formula	space group	case	functional	remark	result
Ru(0001)-(2×2) with 0.25 ML of O in hcp sites	-	surface Ru atom (bonded to 9 Ru, and to O of the adsorbate; 1.2 Å below the adsorbate-free surface's top heavy atom) beside reacted SOCl2 (split into OS (on Ru) and 2 × Cl (on Ru)), adsorbed at a surface density of 0.99 × 10¹⁴ per cm²	RPBE ΔSCF on r²SCAN+rVV10 geometries	other products may be lower	Ru 3d5/2 BE (vs. E_F, one-point calibration to experiment) 279.79 eV; Ru 3d5/2 core-level shift with respect to the substrate line -0.20 eV
Ti(OMe)4 adsorbed on fluorinated monoclinic HfO2(-111), with 18.3 F per nm²	-	coverage 0.76 per nm², intact	r²SCAN+rVV10	the surface is metastable, as it has a lower form; a bond of the surface opens	shortest adsorbate–surface O–Hf distance 2.12 Å; shortest adsorbate–surface Ti–F distance 2.09 Å; largest Δd(Ti-O) on adsorption 0.242 Å; largest Δd(C-O) on adsorption 0.050 Å
amorphous InGaZnO4 of low density (4.75 g/cm³)	-	In atom (bonded to 5 O at 2.08 to 2.22 Å), defect-free, quenched sample 4	LAK on r²SCAN geometries	such values missed their lab check, which had only other elements; a learned potential made the glass	quadrupole coupling constant C_Q of ¹¹⁵In -262 MHz
Mo(110) with adsorbed SiC	-	-	optB88-vdW//rev-vdW-DF2	the same calculation in rev-vdW-DF2 missed its lab check	formation energy w.r.t. CH4(g) + SiH4(g) + H2(g) 0.19 eV
bare W(110) slab	-	reaction MoF6 → MoF6* (between the inhibitors) at a full inhibitor layer of pyridine (bound by pyridine → C5H4N* + ½ H2; 4.7 per nm²), less one molecule per cell,, surface cell area 1.48 nm²	rev-vdW-DF2//r²SCAN+rVV10	not checked against measurements; other bonds change too; the inhibitors move aside, over an unknown barrier	reaction energy with the products still adsorbed, referenced to the separated reactants -2.48 eV
hydroxylated (0001) surface of α-quartz SiO2 with 9.7 geminal Si-OH groups per nm²	-	etch step (*O)2SiF2 + HCl(g) + H2O(g) → (*O)SiClF2 + *OH + H2O(g) (HCl breaking the Si-O back bond, with H2O as the proton's relay), cell area 1.44 nm²	r²SCAN+rVV10	-	theoretical band gap of the thin slab before the reaction step, including surface states 6.22 eV; theoretical thin-slab band gap including surface states after the reaction step and removal of any gaseous product 6.26 eV
polar Pca2_1 Hf0.5Zr0.5O2(001) slab between the (110) faces of two molybdenum electrodes shorted together	-	8 cation planes thick, ordered alloy, bcc Mo strained to fit the film, abrupt single-domain model, polarization counted from cubic fluorite, with 1/2 O removed and 1/2 N added for each outermost cation at its top interface, at the bottom electrode	RPBE on r²SCAN+rVV10 geometries	the same calculation in r2SCAN+rVV10 missed its lab check; includes any change in the interface's bonding	electron barrier change ΔΦ_n upon polarization switching (away from the electrode minus toward it) 0.18 eV
amorphous Ga2O3 (a-Ga2O3)	-	O atom (bonded to 2 Ga at 1.79 Å), defect-free quenched configuration #2	HSE06 on r²SCAN geometries	such values missed their lab check; a learned potential made the glass; the sign means little, as η is near 1	¹⁷O quadrupole coupling C_Q (eQV_zz/h) -4.82 MHz
wurtzite GaN with Mg on 12.5% of the cation sites and Mo on 4.17% of the cation sites	-	stress-free, one quasi-random Ga40Mg6Mo2N48 cell, single domain	LDA	not checked against measurements	piezoelectric coefficient e33 1.05 C m⁻²; piezoelectric coefficient e31 -0.46 C m⁻²; piezoelectric coefficient e15 -0.28 C m⁻²; e31,f -0.79 C m⁻²
NiSi	#62	random distribution of interstitial nitrogen, concentration of 12.0 per 100 host sites, no thermal vibrations, isotropic average	LDA + Kubo-Greenwood on PBEsol geometries	not checked against measurements; a cell changed shape, which a film might not allow	residual resistivity ρ_0 188 micro-ohm cm; specific residual resistivity of the defects ρ_0/c 16 μΩ cm per % of sites
otherwise H-passivated (110) surface of Si	-	band of the antisymmetric C-H stretch of CH3 bonded to Si (2 modes per cell) at the reacting site before the step SiH2CH3* → SiH* + CH4(g) (at two bonded surface atoms (Si-SiH2CH3 and Si-H)), 1.3 nm² surface cell	r²SCAN+rVV10	-	lowest harmonic normal-mode frequency within the band 3108 cm⁻¹; harmonic wave number of the uppermost mode in the band 3118 cm⁻¹
Al–Br scission in adsorbed Al(N(CH3)2)2Br yielding surface-bound Al(N(CH3)2)2 and Br fragments on Al-terminated γ-TiAl(110)	-	-	optB88-vdW//rev-vdW-DF2	the same calculation in rev-vdW-DF2 missed its lab check	forward barrier E_a,fwd, referenced to the adsorbed reactant 0.33 eV; E_a,app (from the gas-phase reactant) -2.57 eV
a-Si3N4 with 4.3 NH2/nm² and 4.3 NH/nm²	-	reaction N-H* + WF6 → N-WF5* + HF at a full inhibitor layer of acetylacetone (enol) (bound by Hacac + NH2* → C5H7O2* + NH3; 3.4 per nm²), 10 Pa gas pressure, 1.16 nm² cell	transition-state theory on rev-vdW-DF2//r²SCAN+rVV10	not checked against measurements; a structure isn't fully relaxed; from a constrained structure, not a true saddle; its edge-sharing tetrahedra may be unusually reactive; its electronic state is in doubt; one patch of a glass that a learned potential made; the slab has a lower form; with estimated vibrations	common logarithm of the forward reaction rate coefficient (per second, from the adsorbed state) at 400 °C -15.6
adsorbed cyclo[CCCHCHCH] on the Si-terminated CoSi2(111) surface	-	-	r²SCAN+rVV10//rev-vdW-DF2	the same calculation in rev-vdW-DF2 missed its lab check	E_f (vs. CH4(g), H2(g)) 6.77 eV
gas-phase reaction WO2I2 + NH3 → WO2I(NH2) + HI	-	-	PBE0-D3(BJ)	not checked against measurements	reaction enthalpy ΔH_r at T = 298 K 32.7 kJ mol⁻¹; molar reaction entropy Δ_rS_m at 298 K and 1 bar 2 J/(mol K)
dissociation of adsorbed NHN into adsorbed NH and N on Ir(111)	-	-	rev-vdW-DF2	-	stretched N–N distance of the dissociating bond in the transition state 1.86 Å; absolute value of the transition-state imaginary frequency, frozen slab 559 cm⁻¹; net charge on the adsorbate at the saddle point (Bader partitioning) -0.89 e; ZPE correction to the forward barrier -0.09 eV